{"formula": "SrIr4B4", "sg": "P42/n", "case": "193Ir Mössbauer spectrum", "xc": "r²SCAN", "chemical isomer shift of Ir relative to iridium metal [mm/s]": 0.06}
{"formula": "orthorhombic Y2CoIrAl4", "sg": "Amm2, #38", "case": "193Ir Mössbauer spectrum", "xc": "r²SCAN", "chemical isomer shift of Ir relative to iridium metal [mm/s]": 1.32}